## Hg2BeS3 (space group Imm2)
PET-OMat-S (machine-learned potential) results
isotropic shear modulus μ (Hill approximation): 24.00 GPa
Young's modulus (Voigt–Reuss–Hill average): 63.45 GPa
Voigt-Reuss-Hill Poisson ratio ν_VRH: 0.322
polycrystalline P-wave velocity: 3.784 km s⁻¹
v_t (polycrystal): 1.939 km s⁻¹
Θ_D (elastic): 230.9 K